| Formula | System | Theory | Remark | Result |
|---|---|---|---|---|
| the transition state of the gas-phase oxygen transfer RhCp + N2O → RhOCp + N2 | triplet path | ωB97X-D3(BJ) | - | imag. freq. (abs. value) 613 cm^-1; bond length d_Rh–N of the additional bond between the two reacting species 2.23 Å; order of the additional rhodium-nitrogen bond between the two reacting species from Mayer analysis 0.35; sum of Hirshfeld charges on the atoms of the first reactant 0.34 e; Nα − Nβ on the first reactant fragment 1.03 |
| transition state of the gas-phase oxidative addition Rh(acac) + CH4 → RhH(acac)(CH3) | triplet path; acac: acetylacetonate | ωB97X-D3(BJ) | - | imag. freq. (abs. value) 303 cm^-1; sum of Hirshfeld charges on the atoms of the first reactant 0.10 e; Nα − Nβ on the first reactant fragment 1.85 |
| transition state of the gas-phase reaction Ru(C2H5)Cp(CO)2 + SiH(NH2)3 → RuH(C2H5)(CO)2 + Si(NH2)3(cyclo[CHCHCHCHCH]) | singlet path; second reactant: a molecular model of a hydride on nitride; surface modeled: silicon nitride | ωB97X-D3(BJ) | another of the model's groups binds in the highest saddle, which may lie too low | imag. freq. (abs. value) 140 cm^-1; bond length d_Ru–Si of the additional bond between the two reacting species 2.48 Å; order of the additional ruthenium-silicon bond between the two reacting species from Mayer analysis 0.38; bond length d_Ru–N of the additional bond between the two reacting species 2.16 Å; order of the additional ruthenium-nitrogen bond between the two reacting species from Mayer analysis 0.40; sum of Hirshfeld charges on the atoms of the first reactant -0.09 e |
| the transition state of the gas-phase ligand exchange BCl3 + Al(N(CH3)2)3 → BCl2N(CH3)2 + Al(N(CH3)2)2Cl | singlet path, step 2 of 2 | ωB97X-D3(BJ) | - | imag. freq. (abs. value) 205 cm^-1; sum of Hirshfeld charges on the atoms of the first reactant -0.12 e |